## Cu1 Ge2 Pt1 Sr1 in No. 119
DFT (PBEsol) results
volume per atom: 18.9 Å³/atom

## As2 Ni4 Y1 in No. 136, (001) surface, 5.6 Å film
HSE06 hybrid DFT results
near-Fermi-level density of states (DOS, window half-width ≈ 0.2 eV): 0.485 states/eV per atom

## CaCoNiSi2 in I-4m2, neutral Ca vacancy, 25-atom cell
DFT (PBEsol) results
near-Fermi-level density of states (DOS, window half-width ≈ 0.4 eV): 0.649 states/eV per atom

## Ge3 Zr1, film, in (001) orientation,, about 10 Å thick, with Y for the outermost Zr
HISS results
remark: doubtful: this k-mesh is coarse for a metal
E<sub>vac</sub> − E<sub>F</sub>: 4.06 eV

## IrCuO4 in I41md
LAK results
near-Fermi-level density of states (DOS, window half-width ≈ 0.4 eV): 0.543 states/eV per atom

## As1 Au1 Cs2 in No. 63, neutral Au vacancy, 32-atom cell
r2SCAN+D3(BJ)-ATM results
remark: doubtful: the moment doesn't fit the electron count, so bands are partly filled on this k-mesh
total magnetization of the cell: 0.756 μB
maximum site-projected spin moment: 0.133 μB

## Mo1 Se6 V2 in No. 12
HSE06+D3(BJ) results
calculated electronic band gap: 0.00 eV

## Ag1 S1 Se2 Sr1 Y1 in No. 63, (110) surface, 3.9 Å film
HSE03 results
valence band maximum below the vacuum level: 5.10 eV

## rhombohedral bismuth iron oxide, K-for-Bi substitution, 1 in 8
mBJ results
total magnetization of the cell: 2 μB
maximum site-projected spin moment: 3.998 μB

## Al5 Rh1 Ru4 in No. 83
HSE06 hybrid DFT results
near-Fermi-level density of states (DOS, window half-width ≈ 0.2 eV): 0.498 states/eV per atom

## Ge2 Mo1 Si2 W1 in No. 123, (110) surface, 4.6 Å film
DFT (PBEsol) results
near-Fermi-level density of states (DOS, window half-width ≈ 0.2 eV): 0.805 states/eV per atom

## KLiBr2 in Cmcm, (010) surface, 21.7 Å film
mBEEF results
remark: doubtful: it includes the strain energy of another functional's geometry
surface energy γ: 0.28 J m-2

## Mg1 O6 Zn5 in No. 115, neutral interstitial H, 48-atom cell, from the pure elements
PBEsol+D3(BJ) results
remark: doubtful: it includes the strain energy of another functional's geometry
formation enthalpy: 0.99 eV

## cubic aluminum monophosphide, Ni-for-Al substitution, 1 in 27
r2SCANh results
total magnetization of the cell: 3 μB
maximum site-projected spin moment: 1.343 μB

## Rh3 Sb1 Zn2 in No. 164, (11-20) surface, 8.7 Å film
r2SCAN+SOC results
E<sub>vac</sub> − E<sub>F</sub>: 4.83 eV

## Al5 Ba3 Sn1 Sr2 in No. 187
r2SCAN meta-GGA results
near-Fermi-level density of states (DOS, window half-width ≈ 0.4 eV): 0.405 states/eV per atom

## Au1 Rh2 Zr2 in No. 127
PET-OMAD-S (machine-learned potential) results
K<sub>0</sub>: 166 GPa

## Cd1 Cu4 Hg1 O8 Si2 in No. 6
DFT (PBEsol) results
volume per atom: 11.9 Å³/atom

## Ge1 O10 Si4 in No. 22, neutral O vacancy (site 3 of 3), 30-atom cell, from the pure elements
r2SCAN+rVV10 results
remark: doubtful: it includes the strain energy of another functional's geometry
formation enthalpy: 5.94 eV

## strontium nitride fluoride, film, in (001) orientation,, about 13 Å thick, with Br for the outermost F
HISS+SOC results
valence band maximum below the vacuum level: 4.57 eV

## Ag2 Cu1 Mg1 in No. 119
r2SCAN+rVV10 results
E<sub>f</sub>: -0.04 eV atom⁻¹

## ZnGe2O5 in C2/c
DFT (PBEsol) results
E<sub>f</sub>: -1.67 eV atom⁻¹

## Mg3 Se3 Te1 Zn1 in No. 6
HSE06 hybrid DFT results
calculated electronic band gap: 2.82 eV

## La2Au3Zn6 in P31m, neutral La vacancy, 33-atom cell
DFT (PBEsol) results
near-Fermi-level density of states (DOS, window half-width ≈ 0.4 eV): 0.536 states/eV per atom